Calculated properties

According to PBEsol, tetragonal BiCu2LaO2Se2 (No. 99) (remark: without LO-TO splitting) has a highest phonon wavenumber at q = 0 (without LO–TO splitting) of 422 cm^-1.

According to PBEsol, tetragonal Au5SiSb (No. 123) has a mean atomic volume of 18.3 Å^3/atom.

According to TM, trigonal AlGa2P2As (No. 164) (remark: doubtful: it includes the strain energy of another functional's geometry) has a formation enthalpy of -0.14 eV per atom.

At the HSE06 level, Heusler SnPd2Lu (applied [001]–[110] shear of +2.25%) shows a computed band-gap energy of 0.00 eV. Experimentally, unstrained SnPd2Lu (BiF3 type, Fm-3m) has a band gap of 0 eV (a metal, no gap).

According to PBEsol, orthorhombic Mo3Nb5 (No. 65) has an intrinsic resistivity at 300 K of 6.7 uOhm cm.

According to MS1, trigonal Mo2ZrO8 (No. 164) has a computed direct band gap of 3.610 eV.

According to r²SCAN, B3 BeTe has a mean atomic volume of 22.6 Å^3/atom.

At the r²SCAN+D3(BJ) level, monoclinic CuNa5O4 (No. 12) (remark: doubtful) shows a mean electronic dielectric constant ε∞ of 3.584 and a polarization-averaged long-wavelength refractive index of 1.893.

According to HSE06, C49 HfGe2 ((010) in-plane biaxial strain of -4.5%) (remark: without LO-TO splitting) has a highest phonon wavenumber at q = 0 (without LO–TO splitting) of 284 cm^-1.

According to GFN1-xTB (tight binding), rhombohedral Sn9Si (No. 160) ((0001) in-plane biaxial strain of +3%) has an E_strained − E_unstrained of 17.83 meV atom⁻¹ and a half-trace of the in-plane stress tensor (compression negative) of 2.850 GPa.

At the CHGNet 0.3.0 (machine-learned potential) level, tetragonal PdNiPt8 (No. 83) (ε_biax = +1.6% in the (001) plane, all other strains zero) shows an E_strained − E_unstrained of 10.24 meV atom⁻¹ and a half-trace of the in-plane stress tensor (compression negative) of 6.484 GPa.

According to HSE06, tetragonal Mn8Co (No. 139) (constrained to the CoNi8 lattice) has a computed band-gap energy of 0.00 eV.

According to HSE06, tetragonal AlPt2Nb (No. 123) has a θD from elastic constants of 340.3 K.

At the r²SCAN level, orthorhombic LiSi2Sb3 (No. 44) shows an average DOS within approximately ±0.2 eV of the Fermi level of 0.092 states/eV per atom.

According to BEEF-vdW, Y4AsTe3 (Cmmm) has a mean atomic volume of 28.6 Å^3/atom.

At the HSE06 level, hexagonal GaHf2O (No. 194) shows a mean atomic volume of 15.3 Å^3/atom.